Simulation summary

ωB97M-V/SMD//B3LYP-D4 run on the first intermediate in the aqueous cleavage of the Ge-Ge bond of GeH(OH)2-GeH3 (a cluster model of germanium) by HF2⁻, 3 further explicit waters, etchant at 1 mol/L, associative path; at this point: adduct finished: Wiberg bond index (WBI) for the Ge-Ge bond to the departing group = 0.93, IAO charge on the central Ge atom = 1.07 e, IAO-derived partial atomic charge on the Ge being displaced = 0.24 e, Wiberg index of the Ge–F bond just formed = 0.37
ωB97X-D3(BJ) run on gaseous SF3, name: sulfur trifluoride finished: center-to-ligand d_min(S–F) = 1.572 angstrom, longest S(center)–F(ligand) distance = 1.658 angstrom, minimum bond angle θ(F–S–F) = 88 deg, maximum F-S-F angle = 163 deg
PBEsol ΔSCF on r²SCAN+rVV10 geometries run on pristine monoclinic ZrO2(-111), C atom (bonded to 3 H and O) of intact adsorbed MeOH, adsorbate coverage of 0.75 per nm² (remark: its lab check passed, but had no case like this) finished: C 1s binding energy (referenced to the vacuum level of the adsorbate-free surface, calibrated to one measured line) = 291.62 eV
r²SCAN + SOC + Boltzmann transport with a constant mean free path run on LaNi2B2C in I4/mmm, r2SCAN structure (remark: not checked against measurements) finished: transverse orbital magnetoresistance Δρ/ρ at Bλ = 100 T nm (averaged over three axes) = 0.54 %, transverse orbital magnetoresistance Δρ/ρ at Bλ = 1000 T nm (averaged over three axes) = 21 %, three-axis-averaged longitudinal orbital magnetoresistance at Bλ = 100 T·nm = 0.29 %, three-axis-averaged longitudinal orbital magnetoresistance at Bλ = 1000 T·nm = 13 %
HISS run on interstitial molecular O2 in amorphous InGaZnO4 quenched at 3 K/ps, at a site beside a void where it rests at charge 0 as a triplet O2 molecule, with O bonded to Zn at 2.25 Å, and O bonded to In at 2.52 Å (remark: a learned potential made the glass; not checked against measurements, and a related check on crystals missed; one site in one model) finished: effective correlation energy U = 0.55 eV
LAK run on Ca2Pd3Sb4 in I4/mmm, r2SCAN lattice parameters and atomic positions finished: Sharvin conductance per unit area through the (001) plane = 0.119 ×10¹⁵ S/m², Sharvin conductance per unit area through the (100) plane = 0.434 ×10¹⁵ S/m², Sharvin conductance per unit area through the (110) plane = 0.471 ×10¹⁵ S/m², Sharvin conductance per unit area through the (101) plane = 0.432 ×10¹⁵ S/m², Sharvin conductance per unit area through the (111) plane = 0.470 ×10¹⁵ S/m²
transition-state theory on r²SCAN+rVV10 run on pristine (100) surface of TiN, reaction Ru(tmm)(CO)3 → Ru(tmm)(CO)2* + CO* (Ru(tmm)(CO)3 = tricarbonyl(trimethylenemethane)ruthenium) at a full inhibitor layer of N,N-dimethylaniline (bound by PhNMe2 → C8H10N* + ½ H2; 2.2 per nm²), less one molecule per cell,, at a gas pressure of 10 Pa, in a 1.78 nm² simulation cell (remark: not checked against measurements; its electronic state is in doubt; with estimated vibrations) finished: Arrhenius activation energy for reaction from the adsorbed state (250 °C) = 0.39 eV, log10 of the first-order pre-exponential factor for reaction of the adsorbed species in s⁻¹ at 250 °C = 13.1, base-10 logarithm of the unimolecular rate constant from the adsorbed state in s⁻¹ at 250 °C = 9.4, log10 of the back-reaction rate constant in s⁻¹ at 250 °C = 7.8, log10 of the forward rate per site in s⁻¹ at 250 °C, ignoring the reverse reaction = 4.0
PBEsol ΔSCF on r²SCAN+rVV10 geometries run on bare Ir(111), C atom (bonded to O and Mo, and to Ir of the surface; one of 3 alike) of intact adsorbed Mo(CO)6, coverage 0.98 per nm² (remark: not checked against measurements; at best metastable, as a reacted form is lower) finished: C 1s core-level shift (work function of the adsorbate-free surface added) with respect to C bound to O and Mo in gaseous molybdenum hexacarbonyl = -1.78 eV
r²SCAN on r²SCAN+rVV10 geometries run on hydroxylated monoclinic HfO2 (-111) facet with 2.3 terminal OH and 2.3 μ-OH groups per nm², adsorbed product of the step O-Hf(NMe2)3* → O-Hf(NMe2)(NMeCH2)* + HNMe2 (earlier: Hf(NMe2)4 binds at O-H and loses NMe2 as HNMe2), adsorbate coverage of 0.76 per nm² (remark: the product may have lower forms) finished: vacuum-level shift upon adsorption (vs. the adsorbate-free surface) = -0.50 eV
harmonic transition-state theory on RPBE//rev-vdW-DF2 run on the reaction Si3H8* → SiH3SiH2SiH2* + H* on Mo/Si-terminated tetragonal MoSi2(110) (remark: it probably has a faster way to split) finished: log10 of the reactive sticking coefficient at 300 °C = 0.0
RPBE on r²SCAN+rVV10 geometries run on short-circuited CoSi2(001)/Hf0.5Zr0.5O2(001)/CoSi2(001) capacitor with a ferroelectric Pca2_1 film and Si-terminated electrodes, 8 cation planes thick, ordered alloy, fluorite-type CoSi2 strained to fit the film, abrupt single-domain model, polarization counted from cubic fluorite, with 1 O removed for each outermost cation at its top interface, polarized toward the top interface (remark: not checked against measurements; the electrode is strained by up to 5.1%) finished: Δ(E_CBM − E_F) at the top interface relative to the stoichiometric termination = -0.94 eV
a mean-field microkinetic model on rev-vdW-DF2 (worse than guessing on published processes) run on thermal ALD of Ru on Ru(0001) from Ru(C6H6)(tmm), then O2, then NH3, doses: 10 Pa for 2 s then 100 Pa for 10 s then 100 Pa for 10 s, with 5 s purges, tmm: trimethylenemethane (remark: this model missed its lab check; the model has no sink for the precursor's carbon, so any that stays limits growth; no growth of Ru, with solid RuO2 favoured; that may be false, as this functional puts deposition too far uphill; not yet steady) finished: net Ru GPC at 200 °C = 0.087 atoms/nm²
r²SCAN+rVV10 run on SiMe3(NMe2) adsorbed on bare bixbyite In2O3(111), molecular adsorbate, areal density 0.56 nm⁻² finished: shortest N(adsorbate)-In(surface) bond length = 2.44 angstrom, largest-magnitude change in Si-N bond length on adsorption (signed) = 0.098 angstrom, largest-magnitude change in C-N bond length on adsorption (signed) = 0.030 angstrom, largest-magnitude change in Si-C bond length on adsorption (signed) = -0.011 angstrom
PBE0-D3(BJ) run on the gas-phase reaction MnBr(CO)5 → Mn(CO)5 + Br finished: bond dissociation energy at 298 K (as an enthalpy) = 256.2 kJ mol⁻¹, reaction entropy change at 298 K, 1 bar = 141 J/(mol K)
scalar-relativistic r²SCAN run on magnesium–bromine neutral-atom pair in isolation, zero of energy at infinitely separated atoms, lowest electronic state obtained (remark: not checked against measurements) finished: interaction energy ΔE_int at 1.2 Å = 35.76 eV, interaction energy ΔE_int at 1.3 Å = 24.23 eV, interaction energy ΔE_int at 1.4 Å = 15.79 eV, interaction energy ΔE_int at 1.5 Å = 9.647 eV, interaction energy ΔE_int at 1.6 Å = 5.267 eV, interaction energy ΔE_int at 1.8 Å = 0.124 eV
rev-vdW-DF2 run on (0001) face of beta-Si3N4 carrying 6.0 NH2 sites and 6.0 NH sites per nm², band of the symmetric N-H stretch of weakly hydrogen-bonded NH2 bonded to Si (one mode per cell) at the reacting site after the step N-H* + HfCp(NMe2)3 → N-Hf(C5H5)(NMe2)2* + HNMe2, 1.5 nm² supercell (remark: not checked against measurements; the product may have lower forms) finished: IR intensity per cell from the dynamic dipole normal to the surface = 1.9 km/mol
rev-vdW-DF2 run on *Co(PF3)4 → *Co(PF3)3 + *PF3 on the Si-terminated (111) facet of CoSi2 (remark: this method missed its lab check; the surface itself rearranges; the saddle is mainly another motion than the bond's breaking) finished: E_TS − E_IS, with the adsorbed reactant as initial state = 0.46 eV
r²SCAN+rVV10//rev-vdW-DF2 run on loss of hydrogen to the surface, cyclo[C(CH2CH3)(SiH3)CHCHCHCH]* → cyclo[C(CH2CH3)(SiH2)CHCHCHCH]* + H*, on Ru/Si-terminated CsCl-type RuSi(110) (remark: not checked against measurements) finished: energy change of the surface reaction, each species adsorbed on its own = -0.03 eV
PBEsol (partly with r²SCAN force constants) + T-matrix and Boltzmann transport run on wurtzite GaN in P63mc, interstitial H, charge -1, no free-carrier scattering, 1e20 defects/cm³ (remark: the same calculation in r2SCAN missed its lab check on dopants that give free carriers; the defect's scattering is probably a little low) finished: lattice thermal conductivity perpendicular to the c axis at 300 K = 149 W m-1 K-1, lattice contribution to the thermal conductivity in the c direction at 300 K = 153 W m-1 K-1
r²SCAN ΔSCF run on cubic diamond (C), Al_C center, charge -1, atom: C with 3 C at 1.50 Å and 1 Al at 1.77 Å, 1.8 Å from the defect (remark: such values missed their lab check) finished: C 1s core-level shift relative to the perfect crystal = -3.08 eV, C 1s initial-state CLS vs. defect-free bulk = -3.22 eV, core-hole screening component of the carbon 1s XPS chemical shift vs. the defect-free crystal = 0.14 eV
r²SCAN+rVV10 run on HfO2 (polar orthorhombic Pca2₁) doped with Ni on 9.38% of the cation sublattice and charge-balanced by vacancies on 4.69% of O sites, fully relaxed, one Hf29Ni3O61 SQS, uniform switching through the tetragonal P4_2/nmc structure (remark: an electronic state is unsure) finished: V/N_cation at the transition state = 32.76 Å³, calculated bandgap (at the transition state) = 1.4 eV
a collision-limit estimate on ωB97M-V//PBE0-D3(BJ) run on the gas-phase reaction Ti(C5Me5)I3 → Ti(C5Me5)I2 + I (remark: not checked against measurements; the functionals disagree widely) finished: log10 of an upper bound on the high-pressure rate constant in s⁻¹ at 200 °C = -3.1, log10 of an upper bound on the high-pressure rate constant in s⁻¹ at 300 °C = 0.5, log10 of an upper bound on the high-pressure rate constant in s⁻¹ at 400 °C = 3.0
HSE06 run on oxygen vacancy near the a-Al2O3/a-SiO2 interface, interface 1, depth 4.7 Å into a-SiO2, 2 silicon neighbors (remark: one site in one model; a metastable level; a lower state of another sort isn't counted; this method missed its lab check; includes rebonding) finished: vertical CTL (+1 → 0) referenced to the VBM of a-Al2O3 = 3.18 eV, relaxation energy after the vertical transition from charge +1 to 0 = 2.43 eV, vertical CTL (0 → +1) referenced to the VBM of a-Al2O3 = -0.21 eV, relaxation energy after the vertical transition from charge 0 to +1 = 0.96 eV, ΔQ (+1/0) = 3.8 amu^½ Å
RPBE on r²SCAN geometries run on Ta in Im-3m, Ta-site Pb at the energy barrier top for 1/2[1-11] shear on (110) (remark: not checked against measurements) finished: segregation energy at the site closest to the fault plane (negative = bound) = -0.062 eV
HSE06 run on 4H-SiC in P63mc, (O_i + As_Si) complex, energetically preferred configuration in each charge state (remark: not checked against measurements) finished: lowest of the three principal elastic dipole components, charge -1, Fermi level pinned to the VBM (positive = lattice dilation) = 13.5 eV, intermediate principal value of the elastic dipole tensor (positive = expansive) for charge state -1, Fermi level at the VBM = 14.9 eV, highest principal component of the elastic dipole tensor, P_max (charge state -1, Fermi level at the valence band maximum, positive for expansion of the host) = 21.2 eV
r²SCAN+rVV10 run on Pt on Ta(100) in pseudomorphic registry, 1 ML thick finished: work function Φ = 4.90 eV, shortest interfacial bond length to substrate Ta = 2.68 angstrom, Bader charge per atom in the first layer = -1.06 e, surface-layer spin moment per atom, magnitude, from Hirshfeld analysis = 0.00 μ_B, d-band center of the top layer relative to the Fermi level = -3.08 eV
r²SCAN+rVV10 run on OH-terminated amorphous SiO2 (4.1 OH nm⁻²), reaction SiMe3(NHSiMe3) → hmds* + H* (by N-H scission, opening one of the surface's Si-O bonds; SiMe3(NHSiMe3) = hexamethyldisilazane), 1.45 nm² surface unit cell (remark: not checked against measurements; one patch of a glass that a learned potential made; the slab has a lower form) finished: reaction energy from the separated reactants to the adsorbed products = -0.59 eV
transition-state theory on PBEsol with r²SCAN+rVV10's prefactor run on a single In adatom on Mo(110) (remark: the same calculation in r2SCAN+rVV10 missed its lab check on barriers) finished: per-path rate constant for hopping in the lowest-barrier direction at 25 °C = 6.6e+07 s⁻¹, per-path rate constant for hopping in the lowest-barrier direction at 100 °C = 5.2e+08 s⁻¹, per-path rate constant for hopping in the lowest-barrier direction at 250 °C = 5.4e+09 s⁻¹, per-path rate constant for hopping in the lowest-barrier direction at 400 °C = 2e+10 s⁻¹
scalar-relativistic Hartree-Fock run on an isolated pair of neutral W atoms, lowest electronic state found, head-on collision, by centre-of-mass energy (remark: not checked against measurements; lacks spin-orbit coupling, which matters here) finished: apsis of the collision at 3 eV = 1.949 angstrom, apsis of the collision at 10 eV = 1.667 angstrom, apsis of the collision at 30 eV = 1.437 angstrom, apsis of the collision at 100 eV = 1.196 angstrom
optB88-vdW//rev-vdW-DF2 run on the reaction Al(acac)(CH3)2* → Al(CH3)2* + acac* on Al/Rh-terminated RhAl(110), acac: acetylacetonate (remark: this method puts whole depositions too far uphill) finished: energy change of the surface reaction, each species adsorbed on its own = 0.88 eV
ωB97M-V//ωB97X-D3(BJ) run on gaseous Mo(CO)4(PH3)⁻, anion of: tetracarbonyl(phosphine)molybdenum finished: ground-state 2S + 1 value = 2
ωB97M-V//ωB97X-D3(BJ) run on the gas-phase dissociation AsH(NHMe)2 → AsH(NHMe) + NHMe (remark: not checked against measurements) finished: energy required to break the bond at T = 0 K = 2.57 eV